First-principles data

[PBE] CsKS3 (No. 36): cell volume per atom = 32.5 A^3/atom
[PBE] Si5C4Ge (Cm), neutral C vacancy (site 2 of 2), 30-atom cell, from the pure elements: defect formation energy = 3.23 eV
[LDA] N3TiZr2 (No. 164), B_i^0 center, 24-atom cell, from the pure elements (remark: doubtful: it includes the strain energy of another functional's geometry): defect formation energy = 3.42 eV
[PBEsol] In5N2P3 (No. 44): G_H = 36.69 GPa, Young's modulus (Voigt–Reuss–Hill average) = 95.83 GPa
[r2SCAN] aluminum monoxycarbide(11-20) surface (No. 187), 8.7 Å film: calculated E_g = 2.64 eV
[LDA] ordered GeS0.5Se0.5 (No. 11), free-standing 2D crystal, 3 layers (remark: doubtful): average electron effective mass = 0.31 m0
[PBE] Na3Li3Bi2 (P-6m2), (11-20) surface, 7.8 Å film: mean distance to the closest neighbouring atom = 2.925 Å, height difference between the highest and lowest nuclei in the film = 5.769 Å, shortest interatomic distance d_min = 2.764 Å
[PBEsol] indium antimonide, thin (110)-oriented layer, about 9 Å thick, with P for the outermost Sb: calculated E_g = 0.44 eV
[HSE06@PBE] rock salt lead selenide (No. 225): calculated lowest direct band-gap energy E_dir = 0.428 eV [experiment: smallest direct gap 0.29 eV (rocksalt, 300 K)]
[LDA] zinc-blende CdTe (F-43m), (110) surface, 9.4 Å film: electron affinity (EA) = 3.89 eV [experiment: CdTe (zinc blende, F-43m): electron affinity 4.3 eV]
[revPBE] CdZnSe2 (R3m), (11-20) surface, 8.1 Å film (remark: doubtful: it includes the strain energy of another functional's geometry): surface energy per unit area = 0.19 J/m²
[PBE] InN2Y(110) surface (No. 123), 7.2 Å film: surface energy per unit area = 0.80 J/m²